Task: estimate the r2SCAN result for the Zr-Ta-Ga compound Zr2Ta3Ga4 in P2_1/c, No. 14.
Answer: ΔEf -0.53 eV per atom

Q: What does r2SCAN give for AcBi2O4Br in P4/mmm, No. 123?
A: The ΔEf is -2.09 eV per atom.